Task: estimate the r2SCAN+rVV10 result for the reaction Al-N + HBr → Al-Br + H-N of one molecule with one Al-N bond in AlN (amorphous) (at one 2.06 Å bond picked as typical, with the attacked Al bonded to 4 N, and the leaving N to 5 Al at angles of 90°, 96°, 110° and 154° to the bond, in the product) (remark: a learned potential made the glass; other bonds change too; the molecule falls apart with no barrier; the attacked bond doesn't fully break).
Answer: distance from the attacked Al to the leaving N 2.04 Å, distance from the attacked Al to the molecule's Br 2.95 Å, distance from the molecule's Br to the transferred H 2.11 Å and distance from the leaving N to the transferred H 1.03 Å